* gaseous OsOF, name: fluorooxoosmium: B2GP-PLYP-D3(BJ)//ωB97X-D3(BJ) (remark: not checked against measurements) vertical ionization energy 9.39 eV, vertical EA 2.69 eV, adiabatic electron affinity Eea 2.75 eV, E(neutral) − E(anion) at the anion's equilibrium geometry 2.77 eV
* gaseous AlH2(OSiMe3), name: dihydrido(trimethylsiloxo)aluminium: CCSD(T)//ωB97X-D3(BJ) (remark: not checked against measurements) vertical ionization energy 10.25 eV, adiabatic ionisation energy 9.22 eV, adiabatic electron affinity Eea 0.25 eV, E(neutral) − E(anion) at the anion's equilibrium geometry 1.16 eV
* gaseous AcOnBu, name: butyl acetate: B2GP-PLYP-D3(BJ)//ωB97X-D3(BJ) vertical ionization energy 10.33 eV
* gaseous HfCl2(NEtMe), name: dichloro(ethylmethylamido)hafnium: ωB97M-V//ωB97X-D3(BJ) (remark: not checked against measurements) vertical ionization energy 6.94 eV, IE_ad (rearranged cation structure) 6.41 eV, vertical EA 0.74 eV, adiabatic electron affinity Eea 0.84 eV, E(neutral) − E(anion) at the anion's equilibrium geometry 1.04 eV
* gaseous CoF, name: cobalt monofluoride: PBE0-D3(BJ)//ωB97X-D3(BJ) (remark: not checked against measurements; a ground state's spin is unsure) vertical ionization energy 8.70 eV, adiabatic ionisation energy 8.63 eV, vertical EA 1.44 eV, adiabatic electron affinity Eea 1.48 eV
* gaseous SbEt2, name: diethylantimony: r2SCAN-D4//ωB97X-D3(BJ) (remark: not checked against measurements) vertical ionization energy 7.50 eV, adiabatic ionisation energy 7.28 eV, vertical EA 0.81 eV, adiabatic electron affinity Eea 0.92 eV, E(neutral) − E(anion) at the anion's equilibrium geometry 0.90 eV
* gaseous Ca(OH)2, name: dihydroxocalcium: ωB97M-V//ωB97X-D3(BJ) (remark: not checked against measurements) vertical ionization energy 9.80 eV, adiabatic ionisation energy 8.89 eV, adiabatic electron affinity Eea 0.20 eV, E(neutral) − E(anion) at the anion's equilibrium geometry 0.34 eV
* gaseous Hf(MeCp)Me(OMe), name: methoxo(methyl)(methylcyclopentadienyl)hafnium: B2GP-PLYP-D3(BJ)//ωB97X-D3(BJ) (remark: not checked against measurements) vertical ionization energy 5.82 eV, adiabatic ionisation energy 5.68 eV, vertical EA 0.18 eV
* gaseous BH2Et, name: ethylborane: PBE0-D3(BJ)//ωB97X-D3(BJ) vertical ionization energy 11.08 eV, adiabatic ionisation energy 9.94 eV
* gaseous SiHMeCl2, name: dichloro(methyl)silane: PBE0-D3(BJ)//ωB97X-D3(BJ) (remark: not checked against measurements) vertical ionization energy 10.86 eV, adiabatic ionisation energy 10.41 eV
* gaseous TeMe(NCO), name: (isocyanato)(methyl)tellurium: ωB97M-V//ωB97X-D3(BJ) (remark: not checked against measurements) vertical ionization energy 8.30 eV, adiabatic ionisation energy 8.18 eV, vertical EA 0.15 eV, adiabatic electron affinity Eea 1.41 eV, E(neutral) − E(anion) at the anion's equilibrium geometry 2.78 eV
* gaseous SbO2Cl, name: chlorodioxoantimony: r2SCAN-D4//ωB97X-D3(BJ) (remark: not checked against measurements) vertical ionization energy 11.17 eV, adiabatic ionisation energy 10.83 eV, vertical EA 2.02 eV, adiabatic electron affinity Eea 3.51 eV, E(neutral) − E(anion) at the anion's equilibrium geometry 4.11 eV